formula; space group; system; method; remark; formation energy from the elements [eV/atom]; experimental value
cubic caesium lead bromide; -; -; DFT (LDA); doubtful: it includes the strain energy of another functional's geometry; -1.49; -
FeO2Pb; #123; -; DFT (PBE); -; -0.95; -
zinc-blende SrO; F-43m; -; MACE-MPA-0 (machine-learned potential); -; -2.72; SrO (NaCl type, Fm-3m): formation enthalpy = -592 kJ/mol (298 K)
Cu5IrMoW; #38; -; DFT (r2SCAN); -; 0.25; -
Ti2SiN; R-3m; -; DFT (r2SCAN); -; -1.20; -
Co2IrRh; #8; -; optB86b-vdW; doubtful: it includes the strain energy of another functional's geometry; 0.05; -
Mg2Cu2S3Se; P3m1; -; DFT (PBEsol); -; -0.71; -
Rh2S7Sr3; #139; -; DFT (PBEsol); -; -1.13; -
AlMn2Nb; #225; spins ferromagnetic; r2SCAN+rVV10; doubtful: it includes the strain energy of another functional's geometry; -0.20; -
BiBr2P2V; #187; -; PET-OMat-S (machine-learned potential); doubtful: it includes the strain energy of another functional's geometry; -0.32; -
Fe3Na3O8Pt; #166; -; DFT (PBEsol); "not the ground state; doubtful: the cells may be in different spin or electronic states, so their differences needn't come from the stated change"; -1.26; -
AsSbSe3; -; sheet; SevenNet-l3i5 (machine-learned potential); -; -0.17; -
HfPdSe2Te2; #6; -; DFT (LDA); doubtful: it includes the strain energy of another functional's geometry; -0.63; -
AlSn; #194; -; DFT (PBE); -; 0.31; -
AlGa3In2N6; #8; -; PET-MAD-S 1.6 (machine-learned potential); -; -0.60; -
GeLi2PbTe4; #82; -; PBE+D3(BJ); -; -0.34; -
Ni2O5Rb4; #14; -; PBE+U; -; -1.25; -
SnSi5; P3m1; -; revPBE; doubtful: it includes the strain energy of another functional's geometry; 0.12; -
AsGa3P2; #119; -; PET-OMAD-S (machine-learned potential); -; -0.37; -
AlGeLa3; #221; -; PET-OMat-S (machine-learned potential); -; -0.11; -
α-PbO2-type tin(IV) oxide; -; -; DFT (LDA); doubtful: it includes the strain energy of another functional's geometry; -1.99; SnO2 (cassiterite, P42/mnm): formation enthalpy = -581 kJ/mol (298 K)
Ir5Pt3Si8; #8; -; PET-OMat-S (machine-learned potential); -; -0.73; -
Pb2GeSi5; Cm; -; DFT (PBEsol); -; 0.29; -
Al10NbW; #148; -; DFT (PBEsol); -; -0.21; -